{"formula": "amorphous InGaZnO4 (cooled at 270 K/ps)", "case": "Zn atom (bonded to 4 O; 3.01 Å from the defect) at an O vacancy holding one H (charge -1; as H on metal; the missing O was bonded to 2 In, 1 Ga and 1 Zn; nearest metals In at 1.9 Å, Ga at 1.9 Å, Zn at 2.0 Å, In at 2.7 Å and Ga at 3.6 Å)", "xc": "HSE06 on r2SCAN geometries", "remark": "such values missed their lab check; a learned potential made the glass; it may ionize in a larger cell; metals trap two of the electrons, and in HSE06 such forms are almost never as stable as charge +1", "C_Q(⁶⁷Zn) [MHz]": 24.4}